| compound | system | method | remark | shortest lattice parameter of the pseudocubic cell [Å] | intermediate pseudo-cubic cell parameter [Å] | longest edge of the pseudocubic cell [Å] |
|---|---|---|---|---|---|---|
| polar Pca2₁ phase of HfO2 with 3.12 cat.% Mg and compensating vacancies on 1.56% of O sites | in-plane lattice fixed to the polar phase's (001) plane at -3% biaxial strain, most stable orientation of this phase, one Hf31MgO63 special quasirandom structure | DFT-LDA | not checked against measurements | 4.826 | 5.019 | 5.235 |
| P42/nmc-phase Hf0.5Zr0.5O2 with 6.25% Al and 6.25% Ga cation substitution, compensated by vacancies on 3.12% of the O sites | fully relaxed, single Hf14Zr14Al2Ga2O62 SQS | r²SCAN | not checked against measurements; the tetragonal cell is distorted, and is tetragonal only on average | 5.044 | 5.091 | 5.232 |
| vacancy-compensated Gd-doped Hf0.5Zr0.5O2 (monoclinic, P21/c) with 6.25% Gd on cation sites and 1.56% vacancies on O sites | in-plane lattice fixed to the polar phase's (001) plane at +2% biaxial strain, most stable orientation of this phase, one Hf15Zr15Gd2O63 special quasirandom structure | r2SCAN+rVV10 | not checked against measurements | 5.159 | 5.168 | 5.374 |
| ZrO2 in the monoclinic P21/c structure with 1.56% O-site vacancies, uncompensated | sharing the in-plane lattice of the polar phase's (001) film at 0% biaxial strain, in the orientation where its own energy is lowest, Zr32O63 computational cell | GGA-PBEsol | not checked against measurements | 5.051 | 5.255 | 5.272 |